Simulation summary

monoclinic gallium(III) oxide, O-site Te, charge 0, on the O site with 3 Ga at 1.84 to 1.94 Å, atom: O with 4 Ga at 1.90 to 2.13 Å, 2.9 Å from the defect
functional: HSE06 ΔSCF on r²SCAN geometries
remark: such values missed their lab check
O 1s core-level shift relative to the same site in the perfect crystal: -0.47 eV
ΔE_B(O 1s) relative to the perfect-crystal O site average: -0.37 eV

amorphous InGaZnO4 of low density (4.75 g/cm³), O atom (neighbours Ga at 1.88 Å (which has 4 O), In at 2.12 Å (5 O), In at 2.20 Å (5 O), In at 2.51 Å (5 O); 2.2 Å from the defect) at an O vacancy holding one H (charge +1; as H on metal; the missing O was bonded to 2 In and 1 Ga; nearest metals Ga at 1.8 Å, In at 2.3 Å, In at 2.4 Å, Ga at 3.3 Å and Zn at 3.4 Å)
functional: LAK ΔSCF on r²SCAN geometries
remark: not checked against measurements; a learned potential made the glass; without the cell's charged background, about 0.2 eV higher per unit of positive charge
oxygen 1s core-level binding energy minus its mean value in the film without defects: 0.65 eV

alpha-quartz silica, defect pair of interstitial Li and Si-site C, charge +1, atom: O with 1 C at 1.43 Å, 1 Si at 1.68 Å and 1 Li at 1.95 Å, 1.4 Å from the defect
functional: r²SCAN ΔSCF
remark: such values missed their lab check
O 1s core-level shift relative to the perfect crystal: 1.65 eV
initial-state O 1s binding-energy shift with respect to the pristine crystal: 1.89 eV
ΔE_B(O 1s) due to final-state effects (vs. the pristine host): -0.24 eV